[r2SCAN+rVV10] GaN(0001) with 75% of the surface Ga atoms terminated by NH2 and 25% by NH3, after replacement of 5.7 NH2/nm² with Cl, 1.05 nm² surface cell (remark: the polar slab has an unscreened field): vacuum level shift relative to the unmodified surface, referenced to the electrostatic potential deep in the slab = 1.33 eV
[rev-vdW-DF2//r2SCAN+rVV10] a rearranged form of amorphous HfO2 with F, after adsorbing 6.7 HF per nm², 1.20 nm² cell (remark: a rebuilt layer, which a real surface needn't reach; one patch of a glass that a learned potential made): vacuum level shift relative to the unmodified surface, referenced to the electrostatic potential deep in the slab = -0.36 eV
[r2SCAN+rVV10] reconstruction of the clean β-phase Si3N4 (0001) face, decorated with 18.7 hydrogen adatoms per nm², 1.50 nm² surface cell (remark: a rebuilt layer, which a real surface needn't reach): vacuum level shift relative to the unmodified surface, referenced to the electrostatic potential deep in the slab = -1.25 eV